Calculated properties

Formula & Space group & System & experimental value & Method & Remark & Result \\
\hline
monoclinic RbKO₂ & C2/c, no. 15 & temperature: 300 & - & Boltzmann equation in PET-MAD, on a structure that the potential relaxed and DFT didn't & - & relative coherence contribution to the lattice thermal conductivity at 300 K (BTE, machine-learned potential) 16 %; fractional four-phonon scattering rate Γ_4/Γ_tot of heat-carrying phonons at 300 K from the Boltzmann transport equation (BTE) using an ML interatomic potential 15 %; Λ at κ_cum/κ_L = 0.5 (MLP-based phonon BTE, 300 K) 8.5 nm \\
CsNbB2O6 & Cm & - & - & at 0 K, r²SCAN & - & maximum r_ij^S 17.24 pm/V; maximum clamped electro-optic figure of merit n³r 92.8 pm/V; maximum clamped n³r/ε (ε along the applied field) 10.65 pm/V \\
tetragonal Cu₂HgSiS₄ & I4̄, no. 82 & - & - & r2SCAN meta-GGA & - & volume 19.3 Å3/atom \\
tetragonal CaCd₂Ge₂ & I4/mmm, no. 139 & element: Ca & - & PET-MAD, harmonic, on a structure that the potential relaxed and DFT didn't & - & frequency of the softest zone-centre optic mode with a machine-learning interatomic potential (negative when imaginary) 38 cm⁻¹; ML-potential frequency of the top Gamma-point phonon excluding the LO shift 239 cm⁻¹; lowest vibrational wavenumber among modes that double the unit cell (machine-learned force field, negative when imaginary) 21 cm⁻¹; wavenumber of the largest imaginary mode from a machine-learned force field (written as negative, 0 if absent) 0 cm⁻¹; phonon ω_max (MLIP) 239 cm⁻¹; mean phonon frequency ⟨ω⟩ (MLIP) 111 cm⁻¹ \\
orthorhombic Na₂AgPbF₅ & Cmc2₁, no. 36 & - & - & r2SCAN meta-GGA & - & volume 14.8 Å3/atom \\
rhombohedral LiCd₂SbTe & R3m, no. 160 & - & - & r2SCAN meta-GGA & - & volume 30.2 Å3/atom \\
orthorhombic TeO₂ (tellurium(IV) oxide) & Pma2, no. 28 & - & TeO2 (P41212): cohesive energy = 3.57 eV per atom (heats of formation); TeO2 (tetragonal, P41212): density = 5.99 g/cm³ (298 K, X-ray density) & r²SCAN+rVV10 & - & density ρ 4.87 g/cm^3; E_coh per atom 3.55 eV per atom \\
rhombohedral CaSn(BO₃)₂ & R3̄, no. 148 & - & - & r2SCAN meta-GGA & - & formation enthalpy -2.63 eV per atom \\
tetragonal InCrF₄ & P4/mmm, no. 123 & - & - & r2SCAN meta-GGA & - & formation enthalpy -2.64 eV per atom \\
orthorhombic BaScO₂(OH) & Pmc2₁, no. 26 & - & - & r2SCAN meta-GGA & - & formation enthalpy -2.84 eV per atom \\
trigonal BaAg₂Te₂ & P3̄m1, no. 164 & - & - & r²SCAN+rVV10 & - & volume 30.8 Å3/atom \\
orthorhombic AgC₄N₃ (silver(I) tricyanomethanide) & Ima2, no. 46 & - & - & r2SCAN meta-GGA & without LO-TO splitting & highest Γ-point phonon frequency 2299 cm⁻¹ \\
trigonal SbSeS & P3m1, no. 156 & - & - & isotropic Eliashberg theory in PBEsol & - & isotropic Migdal–Eliashberg critical temperature 10.2 K \\
rhombohedral TlAcTe₂ & R3̄m, no. 166 & - & - & r²SCAN+rVV10 & - & magnetization M 0.00 μ_B/atom \\
trigonal YAgCdP₂ & P3m1, no. 156 & - & - & r2SCAN meta-GGA & - & optical permittivity ε_opt 13.67 \\
orthorhombic SnCl₂F₂ (tin(IV) dichloride difluoride) & Cmce, no. 64 & - & - & HSE06 hybrid DFT & - & calculated smallest direct band-gap energy E_g,dir 3.78 eV \\
TbAl4 & Imma & - & - & PBEsol, Reuss's bound at 300 K & - & bulk modulus in the Reuss approximation at 300 K calculated with the PBEsol functional 76 GPa \\
trigonal Ti₂O₃(TeO₃) & P31m, no. 157 & - & - & HSE06 hybrid DFT & - & calculated band gap 3.32 eV \\
tetragonal ScFeGa₄Si & P4/mmm, no. 123 & - & - & r2SCAN meta-GGA & - & calculated band gap 0.00 eV \\
hexagonal Ti₂InB₂ & P6̄m2, no. 187 & - & - & phonons alone in r²SCAN, at 300 K & - & electron MFP at 300 K from r²SCAN 15.1 nm \\
trigonal Hg₂O (mercurous oxide) & P3̄m1, no. 164 & - & - & r²SCAN+rVV10, from the optical spectrum & - & ħω_p (Drude) 3.91 eV \\
RbLi2Sb & Pmmn & - & - & r2SCAN meta-GGA & - & density ρ 3.09 g/cm^3; energy relative to competing phases -23 meV per atom; E_coh per atom 2.31 eV per atom \\
monoclinic Na₂LiVF₆ & C2/m, no. 12 & - & - & r²SCAN+U & the magnetic order is undecided & largest site-resolved magnetic moment 1.53 Bohr magnetons; μ_0M_s 0.21 T; E(lowest non-FM order) − E(FM) 0.0 meV per magnetic atom \\
CsHg2I5 & I4/mcm & - & - & r²SCAN+rVV10 & - & effective hole mass m_h* along the direction of largest mass 7.42 m_0; splitting between the top two valence bands at the VBM 0.00 eV; minimum interband spacing to the next-higher band over near-edge electron states 0.81 eV; smallest separation ΔE_min to the next band for near-edge hole states 0.00 eV \\